r2SCAN run on 3C-SiC (F-43m) at a substitutional Se doping level of 7.6×10²⁰/cm³ (1.56% of C sites), ordered doping, neutral -43m-symmetry centers, lattice parameters constrained to those of the undoped r2SCAN crystal (remark: not checked against measurements) finished: interatomic distance from Se averaged over its first nearest neighbors (1NN) = 2.252 Å, Se displacement from the substitutional site = 0.00 Å, average nearest-neighbor distance of the replaced atom in the undoped crystal = 1.887 Å